DFT results

B2 NiMn in Pm-3m, -0.8% uniaxial strain along [110] by PBEsol (remark: without LO-TO splitting) -> top zone-centre optical mode 262 cm-1
Zr2ZnIn in Pmmm by GAM -> E_form -0.22 eV/atom
Hg3S2Se in Immm, cell parameters taken from Cd3S2Se by HSE06 -> calculated Eg 0.00 eV
Pd2InF8 in C2/m, +1% uniaxial strain parallel to [010] by LDA -> mean atomic volume 12.4 A^3/atom
Mg2SiSe4 in Fd-3m, P = 1.5 GPa by PBEsol -> lowest zone-center optical phonon frequency (negative if imaginary) 63.58 cm-1
MgScAu2 in Fm-3m by LDA -> E_form -0.83 eV/atom
YFClI in R3m by HSE06+D3(BJ) -> conduction-band effective mass 0.77 m_0
ZnSc4Zr in P4/mmm by optB88-vdW -> E_form -0.11 eV/atom
δ′-niobium mononitride, -1.5% uniaxial strain parallel to [1-100] by MN15-L -> DOS within ~0.2 eV of EF 0.179 states/eV per atom, average band velocity magnitude at EF 4.688 10⁵ m/s
Mg2Cd2Te3S in Cm by HSE06 -> B0 42 GPa
HfTaNbC3 in P3m1, (11-20) in-plane biaxial strain of +2.4%, no out-of-plane cell relaxation by r2SCAN -> DOS within ~0.2 eV of EF 0.279 states/eV per atom, free-carrier plasma energy averaged over all directions 5.414 eV, product of resistivity and electron mean free path, averaged over directions 12.34 10⁻¹⁶ Ω m², direction-averaged in-plane stress σip (positive for tension) 15.62 GPa
Cu2IrZn in P4/mmm by optB88-vdW -> DOS within ~0.2 eV of EF 0.485 states/eV per atom, average band velocity magnitude at EF 5.049 10⁵ m/s
RbMoTeO6 in P312, -1% uniaxial strain parallel to [0001] by HSE06 -> DOS within ~0.2 eV of EF 0.167 states/eV per atom
Hf3SnO8 in I-42m by HSE06 -> theoretical density 9.678 g/cm^3, ⟨dNN⟩ 2.027 angstrom, lattice parameter a 5.064 angstrom, cell parameter along the c axis 10.47 angstrom, average Sn-site bond length (4 nearest neighbors) 1.968 angstrom
InAlN2 in P3m1, +0.75% uniaxial strain along [0001] by PBEsol on HSE06 bands+SOC -> μn (directional avg., T = 300 K) 869.9 cm² V⁻¹ s⁻¹, electron mobility parallel to the applied stress at room temperature 842.8 cm² V⁻¹ s⁻¹, average μe perpendicular to the stress direction at room temperature 883.4 cm² V⁻¹ s⁻¹, directionally averaged hole mobility at room temperature 33.33 cm² V⁻¹ s⁻¹, longitudinal hole mobility μh (along the stress, T = 300 K) 0.485 cm² V⁻¹ s⁻¹, mean transverse hole mobility μh (⊥ loading axis, T = 300 K) 49.74 cm² V⁻¹ s⁻¹
ScFe4Au in F-43m by HISS -> DOS within ~0.2 eV of EF 0.376 states/eV per atom, spin polarisation of the electronic states near the Fermi level -14.71 %, largest local magnetic moment (spin contribution) 3.045 μB
ZrMo2SiC4 in P3m1 by HSE06 -> lowest zone-center optical phonon frequency (negative if imaginary) 84.46 cm-1
CdY3N in Pm-3m by TM -> mean atomic volume 22.2 A^3/atom
CrB-type scandium monosilicide in Cmcm, P = 2.5 GPa by r2SCAN -> mean atomic volume 17.7 A^3/atom
magnesium sulphide in R3m by DD-RSH-CAM -> calculated Eg 5.52 eV
TaWMo2S8 in P3m1, +1% (0001) biaxial strain by r2SCAN+D3(BJ) -> mean atomic volume 18.6 A^3/atom
YInGe2O7 in C2 by HSE06 -> calculated Eg 4.78 eV
SrSnSeO6 in P312, cell parameters taken from SrSnTeO6 by PBE0-1/3 -> lowest zone-center optical phonon frequency (negative if imaginary) 107.4 cm-1
Ni6In2N in Fm-3m by r2SCAN+SOC -> mean atomic volume 11.9 A^3/atom
Bi2N in I4_1/amd by BEEF-vdW -> DOS within ~0.2 eV of EF 0.389 states/eV per atom
HfTiMnRh in P4mm by PBEsol -> B0 199 GPa
SbGa3N3As in Cm by PBEsol -> mean atomic volume 15.0 A^3/atom
ScAl3N4 in Pm, +1% (100) biaxial strain by HSE06+BSE -> binding energy of the lowest zero-momentum exciton 0.478 eV, refractive index at 589 nm including excitonic effects 2.396
Cu2Bi2O2SSe in P4mm by rVV10 -> mean atomic volume 17.5 A^3/atom
InSeS in P2_1/c by TASK -> hole conductivity effective mass (directional harmonic mean) 0.965 m_0
InGaCdO4 in Imma by HSE06 -> calculated Eg 2.75 eV
Ca2Sn3O8 in C2/m by r2SCAN -> E_form -2.34 eV/atom